Calculations on cubic Sr3AsBr3 (#221) with r2SCAN yield a volumetric mass density of 3.915 g/cc, an average nearest-neighbor distance ⟨dNN⟩ of 3.128 Å, a lattice parameter a of 6.257 Å and a Sr–neighbour distance averaged over the 6 closest atoms of 3.128 Å.
With PBEsol, we obtain for hexagonal TaMoC2 (#187) an E_f of -0.2 eV/atom.
Calculations on an ultrathin sheet of monoclinic NbWTe4 (#8) (2 monolayers) with rVV10 yield a density of states N(E) averaged over approximately EF ± 0.2 eV of 0.562 states/eV per atom.
As measured, CaB6 (Pm-3m) has a work function of 2.86 eV (thermionic emission). Calculations on the (110) face of cubic CaB6 (calcium boride) (#221) (14.7-Å-thick slab) with PBE yield an E_vac − EF of 5.1 eV.
Calculations on the (10-10) surface of 2H-SiC (P63mc) (8.0 Å film, hydrogen-capped) with PBE+D4 yield an IP of 5.0 eV.
With PBEsol, we obtain for the (11-20) face of O3-NaScO2 (6.3-Å-thick slab) an IP of 4.7 eV.
Calculations on gallium at the nickel position in ilmenite nickel titanium trioxide (1 in every 8 substituted) with AM05 yield a total spin magnetic moment of the cell of 13 Bohr magnetons and a largest local magnetic moment (spin contribution) of 1.427 Bohr magnetons.
With PBE, we obtain for a neutral vacancy on the magnesium sublattice in rhombohedral MgCdSn2O6 (#146) (40-atom cell, chemical potentials of the pure elements) an E_f of 8.9 eV.
With PBEsol, we obtain for a neutral Te-on-Ge antisite (site 4 of 4) in Ge4STe3 (Pm) (32-atom cell) a theoretical E_LUMO − E_HOMO of 0.000 eV.
With LAK, we obtain for the (110) face of rock salt magnesium selenide (#225) (7.8-Å-thick slab) (remark: doubtful: it includes the strain energy of another functional's geometry) a surface energy γ of 0.7 J m-2.
With PBEsol, we obtain for tetragonal CaLa3In4 (#107) a volumetric mass density of 6.623 g/cc, an average nearest-neighbor distance ⟨dNN⟩ of 3.217 Å, a lattice parameter a of 7.176 Å, a length of lattice vector c of 8.921 Å, a Ca–neighbour distance averaged over the 12 closest atoms of 3.474 Å and a La–neighbour distance averaged over the 12 closest atoms of 3.479 Å.
With HSEsol, we obtain for the (11-20) face of rhombohedral Mg2CdZn2S5 (#160) (5.9-Å-thick slab) a CBM depth below vacuum of 3.1 eV.
With PBEsol, we obtain for the (101) face of L10 MnGa (6.5-Å-thick slab) an E_vac − EF of 4.5 eV.
With optB88-vdW, we obtain for a (101)-cut slab of PtS (platinous sulfide) (around 9 Å in thickness) a theoretical minimum direct band gap of 0.640 eV.
Calculations on the (11-20) face of rhombohedral MgZnSe2 (#160) (12.2-Å-thick slab) with WC yield a theoretical bandgap of 2.1 eV.
Calculations on Al2InB3N6 (Cm) with PBE yield a theoretical bandgap of 2.3 eV.